Computed values

crystal, symmetry, case, method, remark, result
TiSiSe, P4/nmm, -, "Meep, on r2SCAN+rVV10", -, WGP extinction ratio at λ = 365 nm 37.7 dB; wire-grid pass-axis transmission (365 nm) 63 %
lithium cobalt boride (LiCoB₄), Cmmm, spin-orbit: if heavy, DFT-r2SCAN, -, "logarithmic average phonon frequency ω_log in r2SCAN, including any spin-orbit correction 41.1 meV; defect-free London length λL calculated with r2SCAN, including the spin-orbit correction if any 61 nm; ξ0 (clean limit, r2SCAN + any SOC correction) 324 nm; relative spread of the superconducting gap over the Fermi surface (r2SCAN, with any SOC correction) 76 %; λep⟨(ħω)²⟩ in r²SCAN, including any correction for spin–orbit coupling 1322 meV²"
copper indium oxide (Cu₃InO₆), Cmmm, -, r2SCAN+U, -, average volume per atom 10.4 Å³/atom
V-W-Mo compound V₃W₆Mo₂, C2/m, (80-1)-oriented surface, DFT-r2SCAN, -, E_surf 3.31 J/m²
β-gallia, -, carriers: electrons, "full matrix elements in PBEsol, on HSE06's bands", -, electron mobility calculated with full electron–phonon matrix elements 280 cm2/V·s
Cu₄SiS₅ (101) surface, I-4, -, DFT-r2SCAN, -, E_surf 0.54 J/m²
(BF₃)(PF₃), P2₁2₁2₁, (110)-oriented surface, r2SCAN+rVV10, perhaps lowered by a distortion, E_surf 0.09 J/m²
Fe-Co-Ni compound FeCoNi₂, P4/mmm, pair: Co Ni, a learned potential, -, "lowest two-atom swap energy from a machine-learned potential (MLIP-relaxed cells, no DFT relaxation) 0.01 eV; machine-learned potential energy difference, lowest competing ordering minus the given structure, in cells relaxed by that potential and not by DFT (smallest cells, or any size if clearly below that structure) -1 meV atom⁻¹"